Compound	Symmetry	System	Theory	Remark	Result
TaWV₂S₈	P3m1, no. 156	-	r2SCAN+D3(BJ)	-	E_form -1.1 eV atom⁻¹
BaAgCl₆	R3̄m, no. 166	-	PBEsol	without LO-TO splitting	top zone-centre optical mode 257 1/cm
AgY₂ScC	P4/mmm, no. 123	-	PBEsol	-	lowest q = 0 optical phonon frequency ν_opt (minus sign if imaginary) 65.47 1/cm
Ac2NOCl	I-4m2	-	HSE06	-	calculated band gap 1.8 eV
ordered Mg₀.₇₅Cd₀.₂₅O	P3m1, no. 156	-	PBEsol	-	E_form -2.2 eV atom⁻¹
NiSbAs	Pmn2₁, no. 31	-	HSE06	-	volume per atom 18 Å^3/atom
CaCd₂C₃N₆	C2/m, no. 12	-	HSE06	-	calculated band gap 3.8 eV
Sr4AsBiO	I4mm	-	r2SCAN+D3(BJ)-ATM	-	E_form -1.8 eV atom⁻¹
Cd₂ZnO₃	Cc, no. 9	-	PET-MAD-S 1.6+D3(BJ) (machine-learned potential)	-	lowest q = 0 optical phonon frequency ν_opt (minus sign if imaginary) 49.64 1/cm
Ca₂Si₃	Immm, no. 71	-	PBEsol	-	B0 64 GPa
AgCuCdSnSeS₃	P1, no. 1	-	sX-LDA	-	calculated band gap 0.9 eV
MgCd₂HgS₄	Pm, no. 6	+2.4% uniaxial strain along [001]	r2SCAN	-	volume per atom 25 Å^3/atom
Cu3Si	Cmmm	-	HSE06	-	density of states within about 0.2 eV of the Fermi energy 0.231 states/eV per atom; Fermi-surface average of vF 10.46 10⁵ m/s
SrCuGa	P6₃/mmc, no. 194	-	HSE03	-	calculated band gap 0.0 eV
HgTl2PbBr4	C2/m	-0.75% biaxial strain in the (010) plane	SCAN0	-	calculated band gap 3.3 eV
Nb₄B₂SnS	P6̄m2, no. 187	-	PBEsol	-	electrical resistivity at 300 K 20 μΩ·cm